Simulation summary

When the (100) surface plane of Nb-Mo compound NbMo (space group P2/m, #10) (3.7 Å film) is calculated with DFT (PBEsol), the WF is 3.88 eV.

We ran DFT (LDA) on the (11-20) surface plane of magnesium zinc oxide (MgZnO2) (space group P3m1, #156) (8.2 Å film) and found that its ionization potential is 5.94 eV.

We ran DFT (r2SCAN) on neutral H_i in CV2 (space group P-3m1, #164) (under +2.25% of biaxial strain in the (0001) plane, 27-atom cell, C-rich) (remark: doubtful: it includes the strain energy of another functional's geometry) and found that its E_f is -0.52 eV.

When the (100) surface of LaNi2Ge2 (space group I4/mmm) (8.3 Å film) is calculated with DFT (r2SCAN) (remark: doubtful: it includes the strain energy of another functional's geometry), the surface formation energy is 1.33 J m-2.

We ran DFT (r2SCAN) on the (11-20) surface plane of La-Y-Al compound LaYAl6 (space group P-6m2, #187) (12.9 Å film) and found that its average DOS within approximately ±0.2 eV of the Fermi level is 0.425 states/eV per atom.

We ran DFT (r2SCAN) on a neutral O vacancy (site 2 of 4) in ScInSi2O7 (space group C2) (33-atom cell) and found that its largest host-atom relaxation distance is 0.840 Å.

When the (11-20) surface plane of molybdenum phosphide (MoP) (space group P-6m2, #187) (6.4 Å film) is calculated with DFT (PBEsol), the average nearest-neighbor distance ⟨d_NN⟩ is 2.390 Å, the film thickness measured between the outermost atomic centers is 5.045 Å and the shortest interatomic distance is 2.357 Å.

When titanium tantalum niobium carbide (TiTaNbC3) (space group I4mm, #107) is calculated with MACE-MPA-0 (machine-learned potential), the bulk modulus K is 323 GPa.

We ran DFT (PBE) on the (10-10) surface plane of sodium lithium indium antimonide (Na2Li4InSb) (space group R-3m, #166) (5.6 Å film) and found that its average DOS within approximately ±0.2 eV of the Fermi level is 0.353 states/eV per atom.

When a two-dimensional crystal of In2TeSe (space group C2/m, #12) (2 layers) is calculated with rev-vdW-DF2, the cleaving energy is 0.39 J m-2.

When the (11-20) surface of CoAg (space group R-3m) (6.7 Å film) is calculated with DFT (PBEsol), the average nearest-neighbor distance ⟨d_NN⟩ is 2.468 Å, the film thickness measured between the outermost atomic centers is 5.590 Å and the shortest interatomic distance is 2.245 Å.

We ran PET-OMat-S (machine-learned potential) on Hf2ZrTi3C2N4 (space group Amm2, #38) and found that its formation energy from the elements is -1.50 eV atom⁻¹.

We ran LDA (VWN) on Pd substituting for Pt (next to 3 Co, 3 Ir and 6 Pt) in IrCo2Pt3 (space group P-3m1) (16.7% Pd) and found that its average DOS within approximately ±0.4 eV of the Fermi level is 1.262 states/eV per atom, its spin polarization ratio near the Fermi energy is -32.77 %, its total spin moment per cell is 8.256 Bohr magnetons and its maximum site-projected spin moment is 1.866 Bohr magnetons.

When the Ba-Sr-Au compound BaSrAu10 (space group P6/mmm, #191) is calculated with PET-OMat-S (machine-learned potential), the formation energy from the elements is -0.47 eV atom⁻¹.

We ran PBE0@PBE on the (100) surface plane of Ga2Al3P3As2 (space group Imm2, #44) (5.9 Å film) and found that its ionization potential is 6.24 eV.

When a neutral Al vacancy (3-fold site) in La3Al3N2O6 (space group Cm) (28-atom cell, from the pure elements) is calculated with DFT (r2SCAN) (remark: doubtful: it includes the strain energy of another functional's geometry), the E_f is 8.74 eV.

When In2O3 (Ia-3) is measured, the ionisation energy is 8.15 eV. We ran DFT (PBEsol) on the (0001) surface of corundum-type In2O3 (space group R-3c) (9.7 Å film) and found that its ionization potential is 6.56 eV.

When SnGe2N4 (space group Pm, #6) is calculated with DFT (PBEsol) (remark: doubtful), the static dielectric constant κ is 12.9.

When neutral V_S in B1 MgS (32-atom cell) is calculated with HSE06@PBE, the calculated max. energy gap near E_F is 1.941 eV and the calculated highest occupied to lowest unoccupied eigenvalue gap is 1.941 eV.

When CsTiBr3 (space group P63/mmc) is calculated with SCAN (remark: doubtful), the average DOS within approximately ±0.4 eV of the Fermi level is 0.507 states/eV per atom and the spin polarization ratio near the Fermi energy is 99.50 %.

We ran SevenNet-l3i5+D3(BJ) (machine-learned potential) on Ta6NbSbN8O8 (space group P1, #1) and found that its bulk modulus K is 205 GPa.

When the (11-20) surface plane of Sn2SeTe (space group R-3m, #166) (4.3 Å film) is calculated with DFT (PBEsol), the EA is 3.75 eV.

We ran DFT (LDA) on the Ti-Co-Hg compound TiCo2Hg (space group Fm-3m, #225) and found that its Fermi velocity averaged over the Fermi surface is 2.792 10⁵ m/s.

We ran PBE+D3(BJ) on a two-dimensional crystal of BiTeI (space group P3m1, #156) (3 layers) (remark: doubtful) and found that its EA is 5.00 eV.

We ran DFT (r2SCAN) on the (010) surface of Al2AsN (space group Cm) (8.9 Å film) and found that its ionization potential is 4.58 eV.

When Ge_Si (4-fold site) in cobalt nickel silicide (CoNiSi4) (space group R-3m, #166) (1 in 16) is calculated with DFT (PBEsol), the cell length a is 3.783 Å, the unit cell dimension c is 18.55 Å, the mean dopant-site bond length (CN = 4) is 2.349 Å and the per-atom volume change ΔV/V_0 is 0.983 %.

When perovskite CaZrS3 (space group Pnma, #62) is calculated with DFT (PBE), the calculated band gap is 1.24 eV.

When a neutral Nb vacancy in ilmenite-type NaNbO3 (space group R-3) (40-atom cell) is calculated with DFT (PBEsol), the mean outward relaxation of the nearest neighbours around the defect is 0.376 Å and the largest host-atom relaxation distance is 0.582 Å.

When the (010) surface plane of tantalum tungsten titanium carbide (Ta4WTiC6) (space group C2/m, #12) (14.1 Å film) is calculated with DFT (PBE), the surface formation energy is 3.30 J m-2.

When the Ru-Ir compound RuIr (space group P4/mmm, #123) is calculated with DFT (PBE), the cell length a is 2.710 Å, the unit cell dimension c is 3.846 Å, the ρ is 17.24 g/cm3, the average nearest-neighbor distance ⟨d_NN⟩ is 2.710 Å and the shortest interatomic distance is 2.710 Å.

We ran DFT (PBE) on neutral H_i in low cristobalite (SiO2) (24-atom cell) and found that its total spin moment per cell is 1 Bohr magnetons and its maximum site-projected spin moment is 0.825 Bohr magnetons.

When the (100) surface plane of titanium niobium nitride (Ti3NbN4) (space group I4/mmm, #139) (6.4 Å film) is calculated with optB88-vdW, the average DOS within approximately ±0.2 eV of the Fermi level is 0.450 states/eV per atom.